Calculated properties

thermal ALD process for TiSi2 with a Ti(CH3)Cl3 dose, then a SiH2I2 dose, on Si/Ti-terminated C54-TiSi2(131) (cell axes a < b < c), doses: 10 Pa for 2 s then 100 Pa for 10 s, with 5 s purges; a mean-field microkinetic model on RPBE//rev-vdW-DF2 (worse than guessing on published processes) (remark: this model missed its lab check; growth from the precursor alone may be false; the model has no sink for the precursor's carbon, so any that stays limits growth; saturation is unsure, as dense layers rebuild the surface; self-limited growth); net Si growth per cycle (300 °C) 0.94 atoms/nm²; net Ti growth per cycle (300 °C) 0.47 atoms/nm²
thermally activated (plasma-free) ALD of Ti5Si3 on Ti5Si3(0001) exposing both Si and Ti, half-cycles in the order TiCl4, SiH3CH3, doses: 10 Pa for 2 s then 100 Pa for 10 s, with 5 s purges; a mean-field microkinetic model on RPBE//rev-vdW-DF2 (worse than guessing on published processes) (remark: this model missed its lab check; saturation is unsure, as dense layers rebuild the surface; no growth of Ti5Si3; that may be false, as this functional puts deposition too far uphill; not yet steady); net Si growth per cycle (200 °C) -0.025 atoms/nm²; net Ti growth per cycle (200 °C) -0.042 atoms/nm²